formula  symmetry  system  method  result  experiment
Si6C5Ge  P3m1  P = 3 GPa  rev-vdW-DF2  unit-cell parameter a 3.043 Å; c-axis length 17.91 Å; volumetric mass density 3.481 g/cm3; average nearest-neighbor distance 1.924 Å; shortest C–neighbor distance in the first coordination shell 1.868 Å; maximum first-shell bond length around carbon 1.901 Å  -
TiWGa6  C2/m  -  DFT-PBE  unit-cell parameter a 9.453 Å; lattice parameter b 3.779 Å; c-axis length 7.610 Å; volumetric mass density 8.671 g/cm3; average nearest-neighbor distance 2.676 Å; ∠(a, c) of the conventional cell 113.7 degrees  -
TiMoAl6  P4/mmm  +1% uniaxial deformation along [001]  DFT-PBE  unit-cell parameter a 3.808 Å; c-axis length 8.569 Å; volumetric mass density 4.086 g/cm3; average nearest-neighbor distance 2.693 Å; shortest Al–neighbor distance in the first coordination shell 2.693 Å; maximum first-shell bond length around aluminum 2.875 Å  -
Ge2As2Te5  P-3m1  +1.6% isotropic strain within the (0001) plane  rev-vdW-DF2  unit-cell parameter a 4.215 Å; c-axis length 16.39 Å; volumetric mass density 6.144 g/cm3; average nearest-neighbor distance 2.934 Å; shortest As–neighbor distance in the first coordination shell 2.875 Å; maximum first-shell bond length around arsenic 3.045 Å  unstrained Ge2As2Te5 (trigonal, P-3m1): a = 4.084, c = 17.01 Å, density 6.3 g/cm³ (X-ray density)
Ag2Cu3NiSn2  Pm  -1.5% uniaxial deformation along [010]  DFT-PBE  unit-cell parameter a 5.684 Å; lattice parameter b 4.374 Å; c-axis length 5.833 Å; volumetric mass density 9.101 g/cm3; average nearest-neighbor distance 2.684 Å; shortest Ni–neighbor distance in the first coordination shell 2.671 Å  -
BaPbTi2O6  Fm-3m  -  DFT-PBEsol  unit-cell parameter a 7.906 Å; volumetric mass density 7.207 g/cm3; average nearest-neighbor distance 2.140 Å  -
La3YMn4Ge4  P4mm  -  DFT-PBE  unit-cell parameter a 4.193 Å; c-axis length 14.72 Å  -
SnGeTe2  P2/m  P4/mmm order  DFT-PBEsol  unit-cell parameter a 7.504 Å; lattice parameter b 4.301 Å; c-axis length 10.62 Å; volumetric mass density 6.489 g/cm3; average nearest-neighbor distance 3.052 Å  -
TiSe  P6_3/mmc  -1.2% isotropic strain within the (0001) plane  DFT-PBEsol  unit-cell parameter a 3.317 Å; c-axis length 6.813 Å; volumetric mass density 6.488 g/cm3; average nearest-neighbor distance 2.563 Å; shortest Ti–neighbor distance in the first coordination shell 2.563 Å; maximum first-shell bond length around titanium 2.563 Å  unstrained TiSe (hP4, P63/mmc): a = 3.57 Å
ordered Zr0.25Ti0.75O2  Pm  -  DFT-PBEsol  unit-cell parameter a 6.040 Å; lattice parameter b 3.790 Å; c-axis length 9.186 Å; volumetric mass density 2.865 g/cm3; average nearest-neighbor distance 1.857 Å; ∠(a, c) of the conventional cell 90.82 degrees  -
InGa2Al2Sb5  Cm  -  DFT-PBE  unit-cell parameter a 14.78 Å; lattice parameter b 4.459 Å; c-axis length 10.92 Å; volumetric mass density 4.866 g/cm3; average nearest-neighbor distance 2.708 Å; ∠(a, c) of the conventional cell 119.5 degrees  -
Ag  Fm-3m  P = 4 GPa  DFT-PBEsol  unit-cell parameter a 4.011 Å; volumetric mass density 11.10 g/cm3; average nearest-neighbor distance 2.836 Å; shortest Ag–neighbor distance in the first coordination shell 2.836 Å; maximum first-shell bond length around silver 2.836 Å; dilatation ΔV/V -3.038 %  Ag (Fm-3m) at ambient pressure: density 10.5 g/cm³ (bulk); Ag (fcc, Fm-3m) at ambient pressure: a = 4.078 Å (293 K)